First-principles data

1. TiP2Se6 (space group R3), T/K = 600: r2SCAN+rVV10 median velocity of phonons carrying heat along the best-conducting direction 1.7 km/s, median phonon scattering time for heat-carrying modes in the direction of best heat conduction 10 ps
2. SrFeRuO6 (space group P312), T/K = 600: r2SCAN+U median group velocity v_g of the heat carriers in the most thermally resistive direction 1.7 km/s, median lifetime of phonons carrying heat along the worst-conducting direction 4.9 ps
3. CrGeTe3 (space group R-3), T/K = 600: r2SCAN+rVV10 median group velocity v_g of the heat carriers in the most thermally resistive direction 1.1 km/s, median lifetime of phonons carrying heat along the worst-conducting direction 36 ps
4. Ba2GaSnAs (space group P2_1/m), T/K = 300: r2SCAN+rVV10 median velocity of phonons carrying heat along the best-conducting direction 1.4 km/s, median phonon scattering time for heat-carrying modes in the direction of best heat conduction 12 ps
5. AuO (space group C2/c), at 600 K: r2SCAN median velocity of phonons carrying heat along the best-conducting direction 1.5 km/s, median phonon scattering time for heat-carrying modes in the direction of best heat conduction 9.8 ps
6. La8O8Te3Se (space group P4/mmm), T/K = 300: r2SCAN median group velocity v_g of the heat carriers in the most thermally resistive direction 1.9 km/s, median lifetime of phonons carrying heat along the worst-conducting direction 19 ps
7. AlCrSe3 (space group Pnma), T/K = 300: r2SCAN median group velocity v_g of the heat carriers in the most thermally resistive direction 1.7 km/s, median lifetime of phonons carrying heat along the worst-conducting direction 99 ps
8. CdAl4As4Se (space group R3m), T/K = 300: r2SCAN median group velocity v_g of the heat carriers in the most thermally resistive direction 1.9 km/s, median lifetime of phonons carrying heat along the worst-conducting direction 90 ps
9. KLaP2S6 (space group P21/c), at 600 K: r2SCAN median group velocity v_g of the heat carriers in the most thermally resistive direction 0.88 km/s, median lifetime of phonons carrying heat along the worst-conducting direction 4.9 ps
10. Rb2Pd3S4 (space group Fddd), T/K = 300: r2SCAN median group velocity v_g of the heat carriers in the most thermally resistive direction 1.1 km/s, median lifetime of phonons carrying heat along the worst-conducting direction 13 ps
11. GeS (space group P3m1), at 300 K: r2SCAN+rVV10 median velocity of phonons carrying heat along the best-conducting direction 2.2 km/s, median phonon scattering time for heat-carrying modes in the direction of best heat conduction 10 ps
12. Sr3BCNCl2 (space group Pnma), T/K = 300: r2SCAN median velocity of phonons carrying heat along the best-conducting direction 1.7 km/s, median phonon scattering time for heat-carrying modes in the direction of best heat conduction 3.8 ps
13. Mg2Ga2Te5 (space group P-3m1), T/K = 300: r2SCAN+rVV10 median group velocity v_g of the heat carriers in the most thermally resistive direction 1.3 km/s, median lifetime of phonons carrying heat along the worst-conducting direction 78 ps
14. Y3ONTe2 (space group Pnma), T/K = 600: r2SCAN median velocity of phonons carrying heat along the best-conducting direction 1.4 km/s, median phonon scattering time for heat-carrying modes in the direction of best heat conduction 3.4 ps
15. AgCr3O8 (space group C2/m), T/K = 600: r2SCAN+U median group velocity v_g of the heat carriers in the most thermally resistive direction 1.3 km/s, median lifetime of phonons carrying heat along the worst-conducting direction 1.4 ps
16. HfTiS6 (space group Pm), T/K = 600: r2SCAN+rVV10 median velocity of phonons carrying heat along the best-conducting direction 2.6 km/s, median phonon scattering time for heat-carrying modes in the direction of best heat conduction 7.1 ps
17. rhombohedral MoS2, T/K = 300: r2SCAN+rVV10 median velocity of phonons carrying heat along the best-conducting direction 3.3 km/s, median phonon scattering time for heat-carrying modes in the direction of best heat conduction 29 ps
18. InSb2S4Cl (space group C2/m), at 300 K: r2SCAN+rVV10 median velocity of phonons carrying heat along the best-conducting direction 1.6 km/s, median phonon scattering time for heat-carrying modes in the direction of best heat conduction 4.7 ps
19. SrCaMgBi2 (space group Cmc2_1), T/K = 300: r2SCAN+rVV10 median group velocity v_g of the heat carriers in the most thermally resistive direction 1.1 km/s, median lifetime of phonons carrying heat along the worst-conducting direction 15 ps
20. BiCuO2 (space group P21/m), at 300 K: r2SCAN+rVV10 median velocity of phonons carrying heat along the best-conducting direction 1.7 km/s, median phonon scattering time for heat-carrying modes in the direction of best heat conduction 16 ps
21. ScGe2 (space group Cmcm), T/K = 600: r2SCAN median group velocity v_g of the heat carriers in the most thermally resistive direction 2.5 km/s, median lifetime of phonons carrying heat along the worst-conducting direction 11 ps
22. SnBSe3 (space group P1), at 300 K: r2SCAN+rVV10 median group velocity v_g of the heat carriers in the most thermally resistive direction 1.1 km/s, median lifetime of phonons carrying heat along the worst-conducting direction 18 ps
23. RbMnP (space group P4/nmm), T/K = 600: r2SCAN+rVV10 median velocity of phonons carrying heat along the best-conducting direction 1.8 km/s, median phonon scattering time for heat-carrying modes in the direction of best heat conduction 9.2 ps
24. YPaSe4 (space group C2/m), at 300 K: r2SCAN+rVV10 median group velocity v_g of the heat carriers in the most thermally resistive direction 1.2 km/s, median lifetime of phonons carrying heat along the worst-conducting direction 58 ps
25. As2Te3O11 (space group P-1), at 300 K: r2SCAN+rVV10 median velocity of phonons carrying heat along the best-conducting direction 2.0 km/s, median phonon scattering time for heat-carrying modes in the direction of best heat conduction 12 ps
26. AlGeTe3 (space group P-31m), T/K = 300: r2SCAN+rVV10 median group velocity v_g of the heat carriers in the most thermally resistive direction 1.3 km/s, median lifetime of phonons carrying heat along the worst-conducting direction 57 ps
27. NiGa2Se4 (space group P-3m1), T/K = 300: r2SCAN+rVV10 median velocity of phonons carrying heat along the best-conducting direction 1.8 km/s, median phonon scattering time for heat-carrying modes in the direction of best heat conduction 21 ps
28. Ta2Pt3S8 (space group Pbam), T/K = 600: r2SCAN median group velocity v_g of the heat carriers in the most thermally resistive direction 1.2 km/s, median lifetime of phonons carrying heat along the worst-conducting direction 47 ps
29. Hg2NpO4 (space group P-1), T/K = 300: r2SCAN+rVV10 median group velocity v_g of the heat carriers in the most thermally resistive direction 1.2 km/s, median lifetime of phonons carrying heat along the worst-conducting direction 11 ps
30. PtS2 (space group R-3m), T/K = 600: r2SCAN+rVV10 median velocity of phonons carrying heat along the best-conducting direction 2.8 km/s, median phonon scattering time for heat-carrying modes in the direction of best heat conduction 34 ps
31. PdSn4 (space group Ccce), T/K = 300: r2SCAN median velocity of phonons carrying heat along the best-conducting direction 1.3 km/s, median phonon scattering time for heat-carrying modes in the direction of best heat conduction 15 ps
32. NaCd2Zn2P3 (space group R-3m), T/K = 300: r2SCAN median velocity of phonons carrying heat along the best-conducting direction 1.7 km/s, median phonon scattering time for heat-carrying modes in the direction of best heat conduction 6.7 ps